Simulation summary

We ran ωB97X-D3(BJ) on gaseous IF5⁺ (doublet, cation of: iodine pentafluoride) and found that its shortest I-F distance (center to ligand) is 1.780 Å, its longest I-F distance (center to ligand) is 1.834 Å, its smallest F-I-F angle is 90 degrees and its largest F-I-F angle is 180 degrees.
We ran ωB97X-D3(BJ) on gaseous IF7⁻ (doublet, anion of: iodine heptafluoride) and found that its shortest I-F distance (center to ligand) is 1.921 Å, its longest I-F distance (center to ligand) is 2.011 Å, its smallest F-I-F angle is 74 degrees and its largest F-I-F angle is 158 degrees.